Calculations on the Zn_Ga defect in Al5As2GaSb4 (P3m1) (1/4 substitution) with LDA+U (remark: doubtful) yield a total magnetization of the cell of 0.000 μB and a max. atomic spin moment ms of 0.000 μB. With r2SCAN+D3(BJ)-ATM+SOC, we obtain for the (001) GeRu5Sc6 surface (Immm) (6.7-Å-thick slab) a work function of 4.16 eV.